DFT results

Calculations on a C atom (bonded to 3 H and C; C-C 1.53 Å) of intact adsorbed AlEt3 on am-Al2O3 with a surface F concentration of 7.2 at./nm² (adsorption density 0.90 nm⁻²) with r²SCAN ΔSCF on r²SCAN+rVV10 geometries (remark: its lab check passed, but had no case like this; one small patch, and a learned potential made the glass; the surface is metastable, as it has a lower form; partly dissociated, with a bond stretched by over 18%; a bond of the surface opens) yield a core-level C 1s binding energy (from the vacuum level of the adsorbate-free surface, calibrated to one measured line) of 290.96 eV. With HSE06 ΔSCF on r²SCAN+rVV10 geometries, we obtain for a C atom (in a molecule with no bond to the surface; bonded to 2 H and 2 C) of intact adsorbed EtCOOH on amorphous SiO2 with 4.1 OH per nm² (coverage 0.69 per nm²) (remark: its lab check passed, but had no case like this; one small patch, and a learned potential made the glass; the surface is metastable, as it has a lower form) a core-level C 1s binding energy (from the vacuum level of the adsorbate-free surface, calibrated to one measured line) of 290.61 eV. With RPBE ΔSCF on r²SCAN+rVV10 geometries, we obtain for a C atom (in C2H6N; bonded to 3 H and N; one of 2 alike) of reacted Mo(NtBu)2(NMe2)2 (split into C10H24MoN3 (on Mo) and C2H6N (on Mo)) on clean Mo(110) (adsorption density 0.65 nm⁻²) (remark: its lab check passed, but had no case like this; other products may be lower) a core-level C 1s binding energy (from the Fermi level, calibrated to one measured line) of 285.45 eV. With PBEsol ΔSCF on r²SCAN+rVV10 geometries, we obtain for a C atom (bonded to 2 O and C, and to Rh of the surface) of intact adsorbed CF3COOH on clean Rh(111) (adsorption density 1.01 nm⁻²) (remark: its lab check passed, but had no case like this) a core-level C 1s binding energy (from the Fermi level, calibrated to one measured line) of 286.45 eV. Calculations on a C atom (bonded to 3 H and C; 4.5 Å above the adsorbate-free surface's top heavy atom) of intact adsorbed acetylacetone (enol) on Ru(0001)-(2×2) with 0.25 ML of O in hcp sites (adsorption density 0.99 nm⁻²) with PBEsol ΔSCF on r²SCAN+rVV10 geometries (remark: its lab check passed, but had no case like this; the hole is probably overscreened in this small cell; a charge-transfer final state, so the main line may lie higher) yield a core-level C 1s binding energy (from the Fermi level, calibrated to one measured line) of 285.88 eV. With HSE06 ΔSCF on r²SCAN+rVV10 geometries, we obtain for a C atom (bonded to 2 H and 2 C; one of 2 alike) of intact adsorbed BuNH2 on a-Si3N4 with 4.3 NH2/nm² and 4.3 NH/nm² (adsorption density 0.86 nm⁻²) (remark: its lab check passed, but had no case like this; one small patch, and a learned potential made the glass; the surface is metastable, as it has a lower form; a bond of the surface opens) a core-level C 1s binding energy (from the vacuum level of the adsorbate-free surface, calibrated to one measured line) of 290.11 eV. Calculations on a C atom (bonded to 2 H, O and C; C-O 1.41 Å, C-C 1.51 Å; one of 3 alike) of intact adsorbed Si(OEt)4 on bare amorphous InGaZnO4 (coverage 0.86 per nm²) with PBEsol ΔSCF on r²SCAN+rVV10 geometries (remark: its lab check passed, but had no case like this; one small patch, and a learned potential made the glass; at best metastable, as a reacted form is lower) yield a core-level C 1s binding energy (from the vacuum level of the adsorbate-free surface, calibrated to one measured line) of 291.85 eV. With r²SCAN ΔSCF on r²SCAN+rVV10 geometries, we obtain for a C atom (bonded to H and 2 C; one of 5 alike) of intact adsorbed benzaldehyde on fully oxygen-covered TiN(111), with the O adatoms extending the N sublattice and a third of them carrying H (adsorption density 1.08 nm⁻²) (remark: its lab check passed, but had no case like this; an idealized termination; a bond of the surface opens) a core-level C 1s binding energy (from the Fermi level, calibrated to one measured line) of 284.44 eV.